First-principles data

Task: estimate the transition-state theory on HSE06-D3(BJ)//r2SCAN+rVV10 result for the reaction [C5H9O2]* + HfCl4 → Cl* + [C5H9O2]HfCl3 at a full inhibitor layer of pivalic acid (bound by tBuCOOH + NH2* → C5H9O2* + NH3; 3.4 per nm²), less one molecule per cell, on amorphous Si3N4 with 4.3 NH2 and 4.3 NH per nm² (1.16 nm² cell, gas at 10 Pa) (remark: not checked against measurements; an unconfirmed saddle; its edge-sharing tetrahedra may be unusually reactive; one patch of a glass that a learned potential made; the slab has a lower form; with estimated vibrations).
Answer: log10 of the forward rate constant from the adsorbed state (s⁻¹) at 250 °C -6.3

Task: estimate the transition-state theory on HSE06-D3(BJ)//r2SCAN+rVV10 result for the reaction O-[C4H12NSi]* + Ru(EtCp)(dmpd) → O-Ru(EtCp)* + [C4H12NSi]dmpd (Ru(EtCp)(dmpd) = (2,4-dimethylpentadienyl)(ethylcyclopentadienyl)ruthenium) at a full inhibitor layer of bis(dimethylamino)dimethylsilane (bound by SiMe2(NMe2)2 + H* → SiC4H12N* + C2H7N; 2.1 per nm²) on amorphous SiO2 surface bearing 4.1 OH groups per nm² (1.45 nm² surface unit cell, gas-phase pressure of 10 Pa) (remark: not checked against measurements; from a constrained structure, not a true saddle; one patch of a glass that a learned potential made; the slab has a lower form; with estimated vibrations).
Answer: log10 of the forward rate constant from the adsorbed state (s⁻¹) at 250 °C -27.3

Q: What does transition-state theory on optB88-vdW//r2SCAN+rVV10 give for the reaction O-H* + AlMe2(OiPr) → O-AlMe(OiPr)* + CH4 (AlMe2(OiPr) = isopropoxodimethylaluminium) at a full inhibitor layer of (dimethylamino)trimethylsilane (bound by SiMe3(NMe2) + H* → SiC3H9* + C2H7N; 2.7 per nm²) on amorphous Al2O3 with 7.2 OH per nm² (1.11 nm² cell, gas at 10 Pa) (remark: not checked against measurements; one patch of a glass that a learned potential made; the slab has a lower form; with estimated vibrations)?
A: The log10 of the forward rate constant from the adsorbed state (s⁻¹) at 250 °C is 1.5.

Q: What does transition-state theory on rev-vdW-DF2//r2SCAN+rVV10 give for the reaction EtSH → C2H5S* + H* (by C-H scission; EtSH = ethanethiol) on bare (110) face of tungsten (1.13 nm² surface unit cell, gas-phase pressure of 10 Pa) (remark: this method missed its lab check on sticking probabilities; with estimated vibrations)?
A: The log10 of the forward rate constant from the adsorbed state (s⁻¹) at 250 °C is 7.1.

Task: estimate the transition-state theory on rev-vdW-DF2//r2SCAN+rVV10 result for the reaction phenol → C6H5O* + H* (by C-H scission) on bare Ru(0001) (1.01 nm² cell, gas at 10 Pa) (remark: this method missed its lab check on sticking probabilities; with estimated vibrations).
Answer: log10 of the forward rate constant from the adsorbed state (s⁻¹) at 250 °C 6.4

Task: estimate the transition-state theory on optB88-vdW//r2SCAN+rVV10 result for the reaction Ru(dmbd)(CO)3 → Ru(CO)3* + dmbd* (Ru(dmbd)(CO)3 = tricarbonyl(2,3-dimethylbutadiene)ruthenium) at a full inhibitor layer of ethanol (bound by EtOH → C2H5O* + ½ H2; 6.7 per nm²) on clean TiN(100) surface (1.78 nm² surface unit cell, gas-phase pressure of 10 Pa) (remark: not checked against measurements; from a constrained structure, not a true saddle; with estimated vibrations).
Answer: log10 of the forward rate constant from the adsorbed state (s⁻¹) at 250 °C -33.2

Task: estimate the transition-state theory on rev-vdW-DF2//r2SCAN+rVV10 result for the reaction O-H* + AlMe2(OiPr) → O-AlMe(OiPr)* + CH4 (AlMe2(OiPr) = isopropoxodimethylaluminium) on amorphous HfO2 with 6.7 OH per nm² (1.19 nm² cell, gas at 10 Pa) (remark: this method missed its lab check on sticking probabilities; includes a rearrangement of the surface; one patch of a glass that a learned potential made; with estimated vibrations).
Answer: log10 of the forward rate constant from the adsorbed state (s⁻¹) at 250 °C 5.6